DFT results

Calculations on Bi2Cu2ScO4Te2 [I4/mmm] with r2SCAN+rVV10 yield a shortest Bi–O distance of 2.21 Å, a shortest Sc–O distance of 2.29 Å and a shortest Cu–Te distance of 2.59 Å.

Calculations on Na2CaP2S6·8H2O [C2/c] with r2SCAN+rVV10 yield a shortest H–O distance of 0.98 Å, a shortest P–S distance of 2.01 Å, a shortest Na–O distance of 2.33 Å and a shortest Ca–O distance of 2.42 Å.

Calculations on SrLaRu2O6 (strontium lanthanum ruthenium oxide) [Pmn21] with r²SCAN yield a shortest Ru–O distance of 2.00 Å, a shortest La–O distance of 2.39 Å and a shortest Sr–O distance of 2.45 Å.

Calculations on Fe4NiIr5 intermetallic [C2/m] with r²SCAN yield a shortest Fe–Ir distance of 2.60 Å and a shortest Ni–Ir distance of 2.61 Å.

Calculations on Ni2Pt6Au intermetallic [C2/m] with r²SCAN yield a shortest Ni–Pt distance of 2.61 Å, a Pt–Pt nearest-neighbor distance of 2.71 Å and an Au–Au nearest-neighbor distance of 2.75 Å.

With r2SCAN+rVV10, we obtain for UBrClF [R3m] a shortest U–F distance of 2.40 Å, a shortest Cl–F distance of 2.95 Å and a shortest U–Br distance of 3.10 Å.

With r²SCAN, we obtain for La3Pd7Si4 (lanthanum palladium silicide) [C2/m] a shortest Pd–Si distance of 2.44 Å, a shortest La–Pd distance of 3.05 Å and a shortest La–Si distance of 3.07 Å.

With r²SCAN, we obtain for YCoSn2 intermetallic [Immm] a shortest Co–Sn distance of 2.50 Å, a shortest Y–Sn distance of 3.05 Å and a shortest Y–Co distance of 3.30 Å.

With r²SCAN, we obtain for CaTi2SnO6 (calcium titanium tin oxide) [Amm2] a shortest Ti–O distance of 1.74 Å, a shortest Sn–O distance of 2.22 Å and a shortest Ca–O distance of 2.41 Å.

Calculations on La4P3F [Cmmm] with r2SCAN+rVV10 yield a shortest La–F distance of 2.90 Å and a shortest La–P distance of 2.92 Å.

With r²SCAN, we obtain for PdAg6Au [P4/mmm] an Ag–Ag nearest-neighbor distance of 2.86 Å, a shortest Pd–Ag distance of 2.86 Å and a shortest Ag–Au distance of 2.88 Å.

Calculations on Li4Pa3HfSe8 (lithium protactinium hafnium selenide) [R-3m] with r²SCAN yield a shortest Hf–Se distance of 2.75 Å, a shortest Li–Se distance of 2.75 Å and a shortest Pa–Se distance of 2.90 Å.